{"formula": "RbSnF3", "sg": "Pmn21", "xc": "rev-vdW-DF2", "formation energy [eV per atom]": -2.6}
{"formula": "tetragonal Mn3Ir5P", "sg": "P4/nmm", "xc": "r²SCAN", "largest atomic moment [μB]": 3.50, "magnetisation [T]": 0.00, "size of the spin polarisation at Fermi level [%]": 0.0, "lead of parallel spins over the best other order [meV per magnetic atom]": -302}
{"formula": "orthorhombic RbCdAs", "sg": "Cmcm", "xc": "HSEsol", "calculated band gap [eV]": 0.3}
{"formula": "rhombohedral Th2W2Fe15", "sg": "R-3m", "xc": "r²SCAN", "magnetic moment [μB per atom]": 1.8}
{"formula": "Ti8Ni9Si2", "sg": "P-6m2", "xc": "r²SCAN", "largest atomic moment [μB]": 0.65, "magnetisation [T]": 0.00, "size of the spin polarisation at Fermi level [%]": 0.0, "lead of parallel spins over the best other order [meV per magnetic atom]": -10}
{"formula": "monoclinic MnB2O4", "sg": "C2/c", "xc": "the learned potential PET-OMATPES, at its own relaxed structure and not DFT's", "volume in a learned potential, at its own relaxed structure [Å³ per atom]": 8.46, "formation energy in a learned potential, at its own relaxed structures [eV per atom]": -2.417, "energy above rivals in a learned potential, at its own relaxed structures [meV per atom]": 19}
{"formula": "triclinic RbOH·3H2O", "sg": "P1", "xc": "PBE0", "band gap by PBE0 [eV]": 7.38}
{"formula": "monoclinic Cu5Au4O11", "sg": "C2", "xc": "r²SCAN", "remark": "the magnetic order is undecided", "largest atomic moment [μB]": 0.57, "magnetisation [T]": 0.00}
{"formula": "monoclinic KTlI2", "sg": "C2/m", "xc": "r²SCAN", "density [g/cm³]": 4.21, "energy above competing phases [meV/atom]": 37, "cohesive energy [eV/atom]": 2.56}
{"formula": "monoclinic LiCo2CrO4", "sg": "P2/c", "xc": "r2SCAN+U", "density [g/cm³]": 5.43, "energy above competing phases [meV/atom]": 36}
{"formula": "Cs5Cu4O9", "sg": "Immm", "xc": "r²SCAN", "lead of parallel spins over the best other order [meV per magnetic atom]": -56.3}
{"formula": "monoclinic Lu4Cu6S9", "sg": "C2/m", "xc": "PBE", "magnetic moment [μB per atom]": 0.0}
{"formula": "hexagonal Li2O", "sg": "P6_3mc", "xc": "PBE", "formation energy [eV per atom]": -1.8, "experiment": "Li2O (anti-fluorite, Fm-3m): formation enthalpy -142.6 kcal/mol, or -2.061 eV/atom (298 K)"}
{"formula": "cubic CsMgNbO4", "sg": "F-43m", "xc": "G0W0@r2SCAN", "least direct gap by G0W0 from r2SCAN [eV]": 6.61, "excess of the least direct gap over the band gap by G0W0 from r2SCAN [eV]": 0.04}
{"formula": "orthorhombic CoNi14In7", "sg": "Amm2", "case": "compare: mixture", "xc": "RPBE", "volume in RPBE [Å³ per atom]": 14.80, "formation energy in RPBE [eV per atom]": -0.057, "largest moment on an atom in RPBE [μB]": 1.54}
{"formula": "orthorhombic Al2Se3", "sg": "Pnma", "xc": "r2SCAN+rVV10", "magnetic moment [μB per atom]": 0.0}
{"formula": "Ag2TiBr6", "sg": "R3", "xc": "r2SCAN+rVV10", "density [g/cm³]": 5.15, "energy above competing phases [meV/atom]": 36, "cohesive energy [eV/atom]": 3.12}
{"formula": "cubic LuNi4PbB", "sg": "F-43m", "xc": "r²SCAN", "density [g/cm³]": 10.04, "energy above competing phases [meV/atom]": 383, "cohesive energy [eV/atom]": 4.60, "states at Fermi level [per eV per atom]": 0.56}
{"formula": "orthorhombic Li2AgCuO2", "sg": "Fmmm", "xc": "r²SCAN", "magnetic moment [μB per atom]": 0.0}
{"formula": "NaMoSe2", "sg": "P-1", "xc": "r²SCAN", "formation energy [eV per atom]": -0.8}
{"formula": "orthorhombic ZnFeOCl3", "sg": "Pmm2", "case": "element: Fe", "xc": "PBEsol+U+V", "mean U by linear response [eV]": 5.77, "mean V to the ligands by linear response [eV]": 0.71, "d share of the valence-band top by PBEsol+U+V [%]": 4}
{"formula": "monoclinic CuBrCl", "sg": "P2_1", "xc": "constrained RPA (on PBEsol's bands without spin)", "repulsion U in the frontier d bands by constrained RPA [eV]": 2.1, "Hund's coupling J in the frontier d bands by constrained RPA [eV]": 0.30, "ratio U/W of the frontier d bands by constrained RPA": 1.63, "ratio of the cost of moving an electron between two ions to its orbitals' spread by hopping": 2.49}
{"formula": "monoclinic Ba2Ca(BO3)2", "sg": "C2/m", "xc": "r²SCAN", "density [g/cm³]": 4.72, "energy above competing phases [meV/atom]": -39, "cohesive energy [eV/atom]": 6.34}
{"formula": "rhombohedral AlSbO3", "sg": "R-3", "xc": "HSE06", "calculated least direct gap [eV]": 4.70}